DFT results

According to ωB97X-D3(BJ), gas-phase protolytic ligand exchange between AlF3 and CH3CH(CH3)OH forming Al(CH3CH(CH3)O)F2 and HF has a Al-F distance (reacting bond in the first reactant) of 1.64 Å, a Al-F Mayer bond order (reacting bond in the first reactant) of 1.15, a Hirshfeld charge on the Al in the first reactant of 0.86 e, a H-O distance (reacting bond in the second reactant) of 0.96 Å and a H-O Mayer bond order (reacting bond in the second reactant) of 0.98.